Q: What does HSE06 give for a Si dangling bond (backed by two Si and one Ge, a centre of the Pb family) with added CH3 near the interface of SiO2/Si0.75Ge0.25(001) interface with the Si0.75Ge0.25 strained to Si (0.9 Å from interface 1 on the Si0.75Ge0.25 side) (remark: one site in one model; shallow levels aren't counted; a lower structure may be missing; its depth differs with its charge)?
A: The charge state with the lowest formation energy at every Fermi level in the Si0.75Ge0.25 gap is 0.00 e.

Task: estimate the HSE06 result for a regular Hf atom (as a self-trapping site) near the interface of HfO2/SiO2 on Si0.75Ge0.25(001) strained to Si (depth 2.8 Å into a-HfO2 from the second SiO2–HfO2 interface (interface 3), bonded to 5 O) (remark: one site in one model; shallow levels aren't counted).
Answer: charge state with the lowest formation energy at every Fermi level in the Si0.75Ge0.25 gap 0.00 e